DFT results

DD-PBE0 on HSE06 geometries gives Ga on Si's site next to N on O's site in α-quartz SiO2 (P3221) (charge 0, spin 1, about C1 symmetry, nucleus: O with 2 Si at 1.59 to 1.63 Å, 2.7 Å from the atom with the most spin) a ¹⁷O isotropic hyperfine coupling constant of -2.68 MHz, a ¹⁷O anisotropic HFCC A_aniso (A∥ = A_iso + 2A_aniso) of -0.97 MHz, a ¹⁷O quadrupole coupling constant of -5.21 MHz and a Voronoi atomic spin population ρ of 0.011 electrons.

r²SCAN on HSE06 geometries gives W on Hf's site in monoclinic HfO2 (P21/c) (charge -1, spin 3/2, about C1 symmetry, nucleus: O with 3 Hf at 2.07 to 2.13 Å and 1 W at 2.72 Å, 2.72 Å from the atom with the most spin) (remark: in a test radical the isotropic part was over 25% off the all-electron value) a ¹⁷O isotropic hyperfine coupling constant of -15.2 MHz and a ¹⁷O anisotropic HFCC A_aniso (A∥ = A_iso + 2A_aniso) of -1.89 MHz.